Compound & Space group & Case & Method & Result \\
\hline
MgZn2O3 & Imm2 & (010) surface, 4.9 Å film & GGA-PBE & average nearest-neighbour interatomic distance 1.904 angstrom; slab thickness between the outermost nuclei 3.191 angstrom; minimum interatomic distance 1.876 angstrom \\
orthorhombic platinum silicide(100) surface & - & 8.4 Å film & PET-OMAD-S (machine-learned potential) & surface energy 1.7 J/m² \\
ordered Ba$_{0.5}$Ca$_{0.5}$FCl & P4mm & S$_{\mathrm{F}}$, 1 in 8 & SevenNet-0 (machine-learned potential) & energy of substitution 5.1 eV \\
ordered Zr$_{0.5}$Ti$_{0.5}$Si$_2$ & P2/c & - & r²SCAN & D(E) averaged from about 0.4 eV below to about 0.4 eV above E$_F$ 0.329 states/eV per atom \\